Computed values

TiPN3 (C2/c) by DFT-LDA → computed widest band gap in the vicinity of the Fermi level 0.461 eV, computed E_gap (HOMO-LUMO) 0.461 eV
antifluorite Li2Te, arsenic atom occupying a tellurium lattice site, x_As = 25% by DFT-LDA → computed widest band gap in the vicinity of the Fermi level 1.887 eV, computed E_gap (HOMO-LUMO) 0.000 eV
sinoite (Si2N2O) by PBE+D3 → computed widest band gap in the vicinity of the Fermi level 5.052 eV, computed E_gap (HOMO-LUMO) 5.052 eV
WMoS3Se (P3m1) by HSEsol → computed widest band gap in the vicinity of the Fermi level 1.314 eV, computed E_gap (HOMO-LUMO) 1.314 eV